First-principles data

Q: What does DFT-r2SCAN give for Cd₂AlGaAs₂S₂ [Pm]?
A: The mixing energy relative to CdGaAsS and CdAlAsS in the R3m structure is 0.867 meV per atom.